We ran DFT-HSE06 on Ba4YAsO8 (Cmmm) and found that its theoretical energy band gap is 4.76 eV. We ran TM on pyrite-type silicon diphosphide (Pa-3) and found that its average DOS within approximately ±0.4 eV of the Fermi level is 0.116 states/eV per atom.